First-principles data

Task: estimate the r²SCAN on r²SCAN+rVV10 geometries result for a surface O atom (bonded to 3 Zr, and to Ti of the adsorbate; 0.9 Å below the adsorbate-free surface's top heavy atom) beside intact adsorbed Ti(NMe2)4 on hydroxylated (-111) surface of monoclinic ZrO2 with 4.5 bridging OH groups per nm² (adsorbed at a surface density of 0.75 × 10¹⁴ per cm²) (remark: a bond of the surface opens).
Answer: Q_Bader of O (ground state) -1.36 e and atoms-in-molecules (AIM) charge on O with the core vacancy present and its charge counted -0.84 e

Task: estimate the r²SCAN on r²SCAN+rVV10 geometries result for a surface O atom (bonded to H and Hf, and to Hf of the adsorbate; donating an H bond to O; 0.1 Å above the adsorbate-free surface's top heavy atom) beside intact adsorbed HfCp2Cl2 on hydroxyl-covered monoclinic HfO2(-111) with OH densities of 2.3 nm⁻² (terminal) and 2.3 nm⁻² (bridging) (adsorbed at a surface density of 0.76 × 10¹⁴ per cm²).
Answer: Q_Bader of O (ground state) -1.36 e and atoms-in-molecules (AIM) charge on O with the core vacancy present and its charge counted -0.86 e